[r2SCAN meta-GGA] BiLa4Sb3 (Pm-3m), neutral V_La defect (next to 6 Sb), 32 atoms per supercell, pure elements as reference: formation energy E_f = 6.12 eV
[rSCAN] GaIn2N3 (P3m1), neutral V_N defect (site 3 of 6), 36 atoms per supercell, pure elements as reference (remark: doubtful: it includes the strain energy of another functional's geometry): formation energy E_f = 2.65 eV
[PET-OMat-S+D3(BJ) (machine-learned potential)] Sr2CaF6 (P-3m1), neutral Cu interstitial, 36-atom cell, from the pure elements: formation energy E_f = 4.88 eV
[r2SCAN meta-GGA] PbSiC2 (P-4m2), neutral Pb_i defect, 32 atoms per supercell, pure elements as reference (remark: doubtful: it includes the strain energy of another functional's geometry): formation energy E_f = 7.49 eV
[PET-OMat-S (machine-learned potential)] rock-salt ZrN, neutral B_i defect, in the nitrogen-rich limit, using a cell of 32 atoms: formation energy E_f = 3.94 eV
[DFT (PBE)] Ga4AsSb3 (P3m1), neutral As_Sb defect (site 1 of 3), 32 atoms per supercell, pure elements as reference: formation energy E_f = -0.27 eV
[DFT (PBE)] α-quartz GeO2 (P3221), neutral O_i defect, in the germanium-rich limit, using a cell of 27 atoms (remark: doubtful: it includes the strain energy of another functional's geometry): formation energy E_f = 4.42 eV
[PBE+D3(BJ)] Sb4SSeTe4 (P1), neutral Cu_i defect, 30 atoms per supercell, pure elements as reference: formation energy E_f = 0.89 eV
[SevenNet-l3i5 (machine-learned potential)] theta-Al2O3 (C2/m), neutral V_O defect (site 2 of 3), in the aluminum-rich limit, using a cell of 30 atoms: formation energy E_f = 1.70 eV
[r2SCAN meta-GGA] MnB2 (P6/mmm), neutral B interstitial, 24-atom cell, B-rich (remark: doubtful: it includes the strain energy of another functional's geometry): formation energy E_f = 5.48 eV
[r2SCAN+D3(BJ)] ZrHfS2Se2 (P-3m1), neutral S_Se defect, 24 atoms per supercell, pure elements as reference: formation energy E_f = -0.50 eV
[r2SCAN meta-GGA] Ga2InAlO6 (R3), neutral O_i defect, 40 atoms per supercell, pure elements as reference: formation energy E_f = 2.50 eV
[SevenNet-0 (machine-learned potential)] PtIrO4 (P-3m1), neutral V_Pt defect, 24 atoms per supercell, pure elements as reference (remark: doubtful: it includes the strain energy of another functional's geometry): formation energy E_f = 2.89 eV
[PBE+D3(BJ)] InGaSe2 (P63mc), neutral Se vacancy (next to 3 In), 32-atom cell, from the pure elements: formation energy E_f = 2.00 eV
[PET-OMat-S (machine-learned potential)] Sn2SeS3, neutral S vacancy in a sheet, 36-atom cell, from the pure elements: formation energy E_f = 1.43 eV
[PBE+D3(BJ)] Pb2ClI3 (P3m1), neutral H_i defect, 36 atoms per supercell, pure elements as reference: formation energy E_f = 2.11 eV